Calculated properties

According to WC, Mn2NiPt9 (space group P-3m1) (+2.4% equibiaxial strain in (0001)) has a density of states within about 0.4 eV of the Fermi level of 1.126 states/eV per atom, a spin polarisation near the Fermi level of 0.55 % and a largest spin moment on one atom of 3.737 μB.